Simulation summary

We ran r2SCAN on an O atom (bonded to 1 In and 2 Ga; 3.08 Å from the defect) at interstitial H (charge -1; as H on metal; nearest metals Ga at 1.5 Å, Ga at 2.5 Å, Ga at 3.0 Å, Ga at 3.1 Å and Ga at 3.3 Å) in amorphous In-Ga oxide (In:Ga = 1:2) (remark: not checked against measurements; a learned potential made the glass; usually not the lowest form at this charge; without the cell's charged background, about 0.2 eV higher per unit of positive charge; with the core hole its sign may differ) and found that its initial-state contribution to the O 1s binding energy shift from the average over O atoms in the defect-free film is -0.11 eV and its initial-state O 1s core-level shift (CLS) from the same atom's binding energy in the pristine structure is -0.12 eV. We ran r2SCAN on H_i near the Al2O3/In0.5Ga0.5As(110) interface (0.1 Å into the In0.5Ga0.5As from interface 2, the lower (110) face of In0.5Ga0.5As against Al2O3, bonded to 1 As at charge +1, bonded to 1 Ga at charge -1, Fermi level at the VBM of In0.5Ga0.5As, against H2 molecules) (remark: one site in one model; not checked against measurements) and found that its formation energy (q = 0) is 1.06 eV and its formation energy (q = -1) is 0.90 eV. When gaseous Mo(allyl)2 (name: bis(allyl)molybdenum) is calculated with CCSD(T)//ωB97X-D3(BJ) (remark: not checked against measurements; a ground state's spin is unsure), the IP_vert is 6.84 eV, the IE_ad is 6.32 eV, the EA_v is 0.30 eV, the electron affinity E(optimized neutral) − E(optimized anion) is 0.84 eV and the vertical detachment energy of the anion is 1.35 eV. We ran ωB97X-D3(BJ) on the product complex of the gas-phase oxygen transfer Rh(acac)(cod) + N2O → RhO(acac)(cod) + N2 (singlet; acac: acetylacetonate, cod: 1,5-cyclooctadiene) (remark: spin-contaminated) and found that its distance between the N and O atoms whose bond is broken in the reaction is 3.53 Å, its N-O Mayer bond order (bond broken by the reaction) is 0.00, its Rh–O distance (bond formed in the reaction) is 1.87 Å and its Mayer bond order (MBO) of the Rh–O bond created during the reaction is 1.00. When a substitutional H on an O site in amorphous indium tungsten oxide (In/W = 14/1) (mean over sites) is calculated with HISS (remark: a learned potential made the glass; not checked against measurements; only 6 of 12 sites gave a value), the reaction energy of H2 gas with the vacancy to fill it, per H atom, charge +2 empty and +1 filled, Fermi level at the conduction band edge (CBM), negative if favorable is -0.10 eV. We ran a mean-field microkinetic model on rev-vdW-DF2 (worse than guessing on published processes) on the CpNi(allyl)/O2 thermal ALD process for Ni on a Ni(111) surface (doses: 10 Pa for 2 s then 100 Pa for 10 s, with 5 s purges) (remark: this model missed its lab check; the growth of metal is probably false, as such processes give oxides; may miss an oxide, with no Hubbard U; the model has no sink for the precursor's carbon, so any that stays limits growth; saturation is unsure, as dense layers rebuild the surface; self-limited growth) and found that its net Ni loading per cycle at T = 300 °C is 2.6 atoms/nm² and its net Ni loading per cycle at T = 400 °C is 3.1 atoms/nm². When Zn-doped AlAs (F-43m, 3.4×10²⁰ cm⁻³, 1.56% of Al sites substituted) (periodic array of neutral dopants, at the undoped r2SCAN lattice, no spin-orbit coupling) is calculated with r2SCAN (remark: not checked against measurements), the E_V − E_F (undoped host with the same number of holes in jellium) is 0.090 eV. We ran rev-vdW-DF2 on Ir(hfac)(CO)2 adsorbed on Ir(211) precovered with 5.5 H per nm² (1.82 nm² cell, hfac: hexafluoroacetylacetonate) and found that its shortest Ir_ads–Ir_surf distance is 2.67 Å, its minimum adsorbate–surface C–Ir distance is 2.02 Å, its minimum adsorbate–surface O–Ir distance is 2.05 Å, its largest Ir-C bond length inside the adsorbate is 2.09 Å, its largest C-O bond length inside the adsorbate is 1.33 Å and its longest C–C bond in the adsorbed species is 1.56 Å. We ran optB88-vdW//rev-vdW-DF2 on the reaction Mo(cyclo[CCHCHCHCH])(Cp)* → Mo(Cp)* + cyclo[CCHCHCHCH]* on Si-terminated hexagonal MoSi2(10-11) (remark: this method puts whole depositions too far uphill) and found that its energy of reaction with all species adsorbed separately is -0.34 eV. When silicon replacing gallium neighboring a native nitrogen interstitial in GaN (gallium nitride) (charge +1, Cs symmetry, local vibrational mode: the 9th highest of 11, in a phonon gap) is calculated with r2SCAN, the fractional contribution of the defect's silicon atom to the kinetic energy of the mode is 0.39, the fraction of the mode's kinetic energy on one N atom 1.76 Å from the defect Si atom is 0.10, the proportion of the vibrational mode's kinetic energy carried by an N neighbour 1.78 Å away from the Si of the defect (greater share of 2 such neighbours) is 0.09, the mode kinetic energy fraction on N at 1.78 Å from the defect Si atom (lower value of 2 such neighbors) is 0.07, the fractional contribution to the mode kinetic energy from a Ga neighbour 1.93 Å away from the N of the defect is 0.06 and the fractional contribution of the defect's nitrogen atom to the kinetic energy of the mode is 0.05. We ran harmonic transition-state theory on rev-vdW-DF2 on the reaction Si3H8* → SiH3SiH2* + SiH3* on Si-terminated PtSi(011) (axes b < a < c) precovered with 3.8 CH3 per nm² (1.58 nm² cell) (remark: this method missed its lab check on clean surfaces' barriers) and found that its log10 k_fwd (s⁻¹) at 200 °C is 5.6, its log10 k_fwd (s⁻¹) at 300 °C is 6.7, its log10 k_fwd (s⁻¹) at 400 °C is 7.4, its log10 of the reverse rate constant in s⁻¹ at 300 °C, per site at unit coverages is -5.5 and its log₁₀ of the reaction probability per gas-surface collision at 300 °C, without blocking by the layer is -5.4. We ran harmonic transition-state theory on optB88-vdW//rev-vdW-DF2 on the reaction Pt(CH3)3(Cp)* + O* → Pt(CH3)3* + cyclo[CH(O)CHCHCHCH]* on Pt(111) (remark: the same calculation in rev-vdW-DF2 missed its lab check on barriers; only an estimate, as no saddle converged) and found that its log10 of the site-normalized forward rate constant in s⁻¹ at unit coverages, 200 °C is 8.3, its log10 of the site-normalized forward rate constant in s⁻¹ at unit coverages, 300 °C is 9.3, its log10 of the site-normalized forward rate constant in s⁻¹ at unit coverages, 400 °C is 10.0 and its log10 of the reverse rate constant in s⁻¹ at 300 °C, per site at unit coverages is -8.9. We ran rev-vdW-DF2 on the band of the antisymmetric C-H stretch of CH3 bonded to Si (6 modes per cell) at the reacting site after the step N-H* + SiMe3(NMe2) → N-SiMe3* + HNMe2 on Si(100)-(2×1):H,NH2 (one of each per dimer, NH2 at the same end of every dimer in a row) (1.2 nm² cell) (remark: not checked against measurements; the product may have lower forms) and found that its absolute IR intensity A per cell (E-field perpendicular to the surface) is 21 km/mol. When perovskite BaTiO3 with 1 Bi for Ba and 1 Sc for Ti in 8 formula units (one quasi-random cell, stress-free, space group R3m, pseudocubic axes a ≤ b ≤ c, single domain at 0 K and fixed strain) is calculated with r2SCAN+rVV10 with PBEsol's Born charges and ε∞ (remark: this method missed its lab check; the cell is polar, so this may be a frozen ferroelectric's response), the minimum eigenvalue of the total (electronic + ionic) dielectric tensor is 24.4, the middle eigenvalue of ε_static is 51.1 and the highest principal value of the static permittivity tensor is 51.1. We ran optB86b-vdW on r2SCAN geometries on lithium diffusing interstitially in ZrB2 (zirconium diboride) (P6/mmm, No. 191) (remark: not checked against measurements; may not be converged with the cell's size) and found that its highest saddle-point energy along the Li diffusion path relative to bulk Li is 6.68 eV. When the aqueous oxidation of the Al-N bond of Al(OH)2(H2O)-NH2 (a cluster model of AlN) by Br2 (3 further explicit waters, etchant at 1 mol/L, multistep oxidation) is calculated with ωB97M-V/SMD//B3LYP-D4 (remark: this method missed its lab check; the change with temperature is unreliable; the metal has fewer neighbors than in many solids, so may react far more easily than its film; the metal may hold too few waters; ωB97M-V's barriers on metals are below measured ones), the effective activation Gibbs energy at 80 °C (maximum rise above the lowest preceding minimum, reactants included) is 111.6 kJ mol⁻¹ and the log10 of the reaction rate per bond in 1/s from the Eyring equation at 80 °C with 1 M etchant is -3.6. When the reaction 2 Co(iPr-amd)2(g) + SiHCl3(g) + H2(g) → Co2Si(s) + 3 HiPr-amd(g) + CH3CH(CH3)NCCH2(g) + CH3CN(g) + 1/2 C2H4(g) + 3 HCl(g) (HiPr-amd: N,N'-diisopropylacetamidine, iPr-amd: N,N'-diisopropylacetamidinate) is calculated with optB88-vdW//rev-vdW-DF2 (remark: this method missed its lab check, putting depositions too far uphill), the ΔE_el for the reaction is 1.85 eV, the Gibbs free energy change at 200 °C for gaseous reactants and products each at 1 bar is -2.20 eV, the Gibbs free energy change at 300 °C for gaseous reactants and products each at 1 bar is -2.99 eV and the Gibbs free energy change at 400 °C for gaseous reactants and products each at 1 bar is -3.77 eV. We ran RPBE//rev-vdW-DF2 on H2 adsorbed on Al-terminated γ-TiAl(110) precovered with 4.4 N(CH3)2 per nm² (1.37 nm² cell) (remark: the same calculation in rev-vdW-DF2 missed its lab check on clean surfaces) and found that its surface binding energy of the adsorbate, E_b (negative if bound) is 0.12 eV and its change in adsorption energy relative to the clean surface (positive = weaker binding) is 0.12 eV. When an O atom (bonded to H and C, and to Al of the surface; donating an H bond to O) of intact adsorbed EtOH on clean α-Al2O3(1-102) slab (coverage 0.82 per nm²) is calculated with HSE06 ΔSCF on r2SCAN+rVV10 geometries (remark: not checked against measurements), the O 1s core-electron binding-energy shift with respect to O bonded to H and C in gaseous C2H5OH is -0.16 eV. When a C atom (bonded to H and 2 C, and to 2 Ru of the surface) of intact adsorbed ZrCp(NMe2)3 on bare Ru(0001) (coverage 0.99 per nm²) is calculated with r2SCAN ΔSCF on r2SCAN+rVV10 geometries (remark: not checked against measurements; partly dissociated, with a bond stretched by over 18%), the core-level C 1s binding-energy shift (relative to C bonded to H, 2 C and Zr in gaseous ZrCp(NMe2)3, after adding the adsorbate-free surface's work function) is -0.41 eV, the initial-state part of the C 1s shift (relative to C bonded to H, 2 C and Zr in gaseous ZrCp(NMe2)3, after adding the adsorbate-free surface's work function) is 2.28 eV and the final-state (screening) part of the C 1s shift (relative to C bonded to H, 2 C and Zr in gaseous ZrCp(NMe2)3, after adding the adsorbate-free surface's work function) is -2.69 eV. We ran PBEsol on the band of the Hf-Cl stretch of Cl bonded to Hf (one mode per cell) at the reacting site after the step O-HfCl3* + H2O → O-HfCl2(OH)* + HCl (earlier: HfCl4 binds at O-H and loses Cl as HCl) on hydroxylated monoclinic ZrO2(-111), with 4.5 bridging OH per nm² (1.3 nm² cell) (remark: the product may have lower forms) and found that its mean bond distance of the stretching bonds is 2.378 Å. We ran LAK on r2SCAN geometries on an O atom (bonded to 2 In and 2 Zn; 3.31 Å from the defect) at an O vacancy (charge +2; the missing O was bonded to 2 In and 1 Zn; nearest metals Zn at 2.3 Å, In at 2.3 Å, In at 2.5 Å, Zn at 3.0 Å and Zn at 3.1 Å) in amorphous In-Zn mixed oxide with a molar In-to-Zn ratio of 5:1 (remark: such values missed their lab check; a learned potential made the glass) and found that its C_Q (e²qQ/h) of ¹⁷O is 2.33 MHz. We ran RPBE on rescaled r2SCAN geometries on an additional F atom in a-Ta75Si25 (in one cell, at the highest saddle of the easiest endless path, with nearby atoms Ta 2.08, Ta 2.11, Ta 2.16, Ta 2.63 Å away, without zero-point energy) (remark: not checked against measurements; for H in metallic glasses such barriers are mostly above the measured ones; a learned potential made the glass) and found that its per-atom permeation barrier relative to gaseous F2 is -0.11 eV and its diffusivity activation energy (E_a) is 1.55 eV. When the reaction I* + H* → HI(g) (recombinative desorption) at neighbouring atoms of two dimers in one row (Ge-I and Sn-H) on otherwise clean Ge(001)-(2×1) surface (2.56 nm² cell) is calculated with r2SCAN+rVV10 (remark: not checked against measurements), the net reaction energy to the desorbed, separated products is 1.70 eV. We ran HSE06 on r2SCAN geometries on an In atom (with a share of the trapped electrons; neighbours O at 2.05, 2.23, 2.28, 2.41 and 2.53 Å; nearest metal In at 2.75 Å; 2.81 Å from the defect) at an O vacancy holding one H (charge -1; as H on metal; the missing O was bonded to 4 In; nearest metals In at 2.0 Å, In at 2.4 Å, Zn at 2.6 Å, In at 2.8 Å and In at 2.8 Å) in amorphous InGaZnO_x (In/Ga/Zn molar ratio 10/1/1) (remark: such values missed their lab check, which had only other elements; a learned potential made the glass; it may ionize in a larger cell; metals trap two of the electrons, and in HSE06 such forms are almost never as stable as charge +1; includes a lasting rearrangement of the glass) and found that its indium-115 quadrupolar coupling C_Q is -448 MHz and its asymmetry η_Q of the quadrupole coupling tensor is 0.21. We ran HSE06 on r2SCAN+rVV10 geometries on wurtzite ZnS with Mg on 8.33% of the cation sites (stress-free, one quasi-random Zn44Mg4S48 cell, lowest unconstrained path found for polarization reversal in 48 formula units) and found that its calculated electronic band gap (at the transition state) is 3.5 eV. We ran HSE06 on a Hf atom (bonded to 5 O at 2.07 to 2.31 Å and 1 Hf at 3.16 Å; 1.8 Å from the defect's centre; 1.6 Å into the monoclinic HfO2 from the interface) at an O vacancy (charge -1; spin moment 1 μB; 0.8 Å into the monoclinic HfO2 from the interface) in a stack of monoclinic HfO2(001) slab supported on non-crystalline SiO2 (remark: one small model of the interface) and found that its IAO-derived net atomic charge q(Hf) in the ground state is 1.02 e. When Al(C2H5)2Cl on η2-CuAl(001), Al/Cu termination, axes chosen so that b < c < a is calculated with r2SCAN+rVV10//rev-vdW-DF2 (remark: the same calculation in rev-vdW-DF2 missed its lab check), the surface binding energy of the adsorbate, E_b (negative if bound) is -2.02 eV and the formation energy relative to Al(s), CH4(g), HCl(g) and H2(g) is 0.00 eV. When the band of the antisymmetric N-H stretch of NH2 bonded to Si (2 modes per cell) at the reacting site after the step N-H* + HfCl4 → N-HfCl3* + HCl on (101) surface of α-cristobalite SiO2 with 4.9 NH2 groups per nm² (1.6 nm² cell) is calculated with rev-vdW-DF2 (remark: not checked against measurements; one of several forms of this termination; the product may have lower forms), the absolute IR intensity A per cell (E-field perpendicular to the surface) is 4.6 km/mol. When a C atom (bonded to 3 H and Al, and to Si of the surface) of intact adsorbed AlMe2(OiPr) on beta-Si3N4 (0001) (clean surface) (coverage 0.67 per nm²) is calculated with r2SCAN on r2SCAN+rVV10 geometries (remark: the surface is metastable, as it has a lower form; at best metastable, as a reacted form is lower), the ground-state partial charge on C from Bader analysis is -0.77 e, the final-state Bader charge of C, including the core-hole charge is -1.46 e and the Bader electrons gained by the adsorbate upon core-hole creation (overestimates the charge transfer) is 0.23. When the aqueous AlF2(H2O)-NHAl(OH)2(H2O) + OH⁻ reaction (Al–N cleavage, AlN cluster model) (3 further explicit waters, etchant at 1 mol/L, hydrolysis) is calculated with ωB97M-V/C-PCM//B3LYP-D4 (remark: this method missed its lab check; includes the metal's uptake of water; the metal may hold too few waters; forms with a further bridge, which can be much lower, were left out), the Gibbs energy change ΔG for forming the prereaction complex from the separated reactants at 25 °C is -68.4 kJ mol⁻¹, the free energy change from the separate reactants to the Al-N bond-breaking transition state at 25 °C is -41.8 kJ mol⁻¹ and the Gibbs free energy of the product complex relative to the separated reactants at 25 °C is -107.5 kJ mol⁻¹. When the conversion of adsorbed CH3NC(CH3)O and adsorbed oxygen into adsorbed CH3C(O)NCH2 and adsorbed OH on Cu(111) is calculated with rev-vdW-DF2, the carbon-hydrogen distance in the activated complex (bond being broken) is 1.54 Å, the length of the forming H-O bond in the transition state is 1.10 Å, the abs(ν_imag) at the TS, rigid slab is 738 1/cm, the net Bader charge on the adsorbate in the activated complex is -1.17 e and the zero-point vibrational energy correction to the forward reaction barrier is -0.16 eV.